Computed values

tetragonal Y3MoRu4 (P4/mmm, tetragonal) was studied in DFT (PBEsol), where its C33 equals 223.8 GPa, its C44 equals 52.67 GPa, its Hill-averaged Poisson ratio equals 0.333, its aggregate compressional wave velocity VP equals 4.976 km/s, its transverse sound velocity vt of the polycrystalline aggregate equals 2.487 km/s and its θD from the mean sound velocity equals 318.8 K.

tetragonal SrGeP2 (I-42d, tetragonal) was studied in SevenNet-0 (machine-learned potential), where its formation energy equals -0.58 eV per atom.

tetragonal AlBAs2 (P-4m2, tetragonal) (+0.8% uniaxial strain parallel to [001]) was studied in rMGGAC, where its computed band gap Eg equals 1.31 eV.

LuGeTe3 (P-31m) was studied in HSE06+D3(BJ), where its electron effective mass equals 0.39 m_0.

Within hybrid DFT (HSE06), trigonal InGaBP3 (P3m1, trigonal) is found to have a computed band gap Eg of 0.92 eV.

tetragonal zinc aluminum telluride (P-42m, tetragonal) was studied in DFT (LDA), where its computed lowest direct bandgap equals 1.388 eV.

cubic Pt3Rh (Pm-3m, cubic) was studied in hybrid DFT (HSE06), where its density of states within about 0.2 eV of the Fermi energy equals 1.365 states/eV per atom and its average electron speed at the Fermi level equals 3.867 10⁵ m/s.

Within DD-RSH-CAM, monoclinic SnGe2Br6 (C2/m, monoclinic) is found to have a computed band gap Eg of 3.09 eV.

orthorhombic cobalt monogermanide (Pnma, orthorhombic) was studied in PBEsol+DMFT, where its largest local d moment surviving at long times in the paramagnet equals 0.205 Bohr magnetons, its largest instantaneous d-electron local moment equals 1.376 Bohr magnetons and its mass enhancement m*/m equals 1.424.

Within DFT (PBEsol), cubic Ta2WTi (Fm-3m, cubic) (cell parameters taken from Ta2WRu) is found to have an intrinsic resistivity at 300 K of 15.5 μΩ-cm.

Within DFT (LDA), monoclinic Ge2N2O (Cc, monoclinic) (remark: doubtful: it includes the strain energy of another functional's geometry) is found to have a formation energy of -0.76 eV per atom.

trigonal KLiPtF6 (P312, trigonal) was studied in SevenNet-0 (machine-learned potential), where its lowest q = 0 optical phonon frequency ν_opt (minus sign if imaginary) equals 82.74 cm-1.

trigonal Ge3S2Se4 (P-3m1, trigonal) was studied in r2SCAN+rVV10 (remark: doubtful), where its unit cell dimension c equals 18.23 angstrom.

Within SevenNet-l3i5 (machine-learned potential), tetragonal BaPdInSi2 (I4mm, tetragonal) (remark: without LO-TO splitting) is found to have an ω_max(Γ) of 253 cm-1.

Within DFT (r2SCAN), tetragonal Si5CGe4 (I-4m2, tetragonal) (under 3 GPa pressure) is found to have a lowest q = 0 optical phonon frequency ν_opt (minus sign if imaginary) of 82.04 cm-1.

monoclinic Cu2HgSnSe3Te (Cm, monoclinic) (biaxially strained by -0.5% in the (010) plane) was studied in hybrid DFT (HSE06), where its V/N equals 26.1 Å3/atom.

Within WC, tetragonal V4NbSi4 (I4/m, tetragonal) (remark: doubtful: it includes the strain energy of another functional's geometry) is found to have a formation energy of -0.13 eV per atom.

Within DFT (r2SCAN), orthorhombic molybdenum monophosphide (Cmcm, orthorhombic) is found to have a lowest q = 0 optical phonon frequency ν_opt (minus sign if imaginary) of -46.40 cm-1.

cubic NaScRuH6 (F-43m, cubic) (cell parameters taken from NaYRuH6) was studied in DFT (r2SCAN), where its static dielectric constant κ equals 38.1.

HfZrZnAg (P4mm) (on the lattice of HfZrAuAg) was studied in HISS, where its computed band gap Eg equals 0.00 eV.

Within DFT (LDA), tetragonal AgCuGa2Se4 (I-4, tetragonal) (under 4 GPa pressure) is found to have a V/N of 21.3 Å3/atom.

Within DFT (r2SCAN), hexagonal WNi2 (P6/mmm, hexagonal) is found to have a V/N of 12.1 Å3/atom.

tetragonal Cu2ZnAsS4 (I-42m, tetragonal) was studied in PET-OMAD-S (machine-learned potential) (remark: without LO-TO splitting), where its ω_max(Γ) equals 312 cm-1.

Within revTPSS, rock-salt hafnium(IV) carbide (Fm-3m, cubic) is found to have a V/N of 12.3 Å3/atom.

B27 titanium monosilicide (+2.25% shear deformation between [100] and [010]) was studied in DFT (r2SCAN), where its mean NN distance equals 2.465 angstrom, its smallest first-neighbour distance of silicon equals 2.384 angstrom and its longest Si–neighbour distance in the first coordination sphere equals 2.753 angstrom.

hexagonal YTlSe2 (P6_3/mmc, hexagonal) (biaxially strained by -2% in the (0001) plane) was studied in DFT (PBEsol) (remark: without LO-TO splitting), where its ω_max(Γ) equals 235 cm-1.

Within DFT (PBEsol), cubic Zr3TaN (Pm-3m, cubic) (remark: without LO-TO splitting) is found to have an ω_max(Γ) of 536 cm-1.

trigonal FrRbAg2Te2 (P-3m1, trigonal) (+2.25% shear deformation between [11-20] and [1-100]) was studied in PET-MAD-S 1.6 (machine-learned potential) (remark: without LO-TO splitting), where its ω_max(Γ) equals 126 cm-1.

Within DFT (PBEsol), orthorhombic HfTi2GeO8 (Cmm2, orthorhombic) is found to have a computed lowest direct bandgap of 1.621 eV.

Within hybrid DFT (HSE06), tetragonal HgSnZn2Te4 (I-4, tetragonal) is found to have a computed lowest direct bandgap of 1.533 eV and a hole effective mass (harmonic mean over directions) of 0.467 m_0.

Ba2PbF6 (Immm) was studied in DFT (r2SCAN) (remark: without LO-TO splitting), where its ω_max(Γ) equals 311 cm-1.

Within hybrid DFT (HSE06), CoSn2 (I4/mcm) (+1.2% uniaxial strain along [100]) is found to have a computed band gap Eg of 0.00 eV.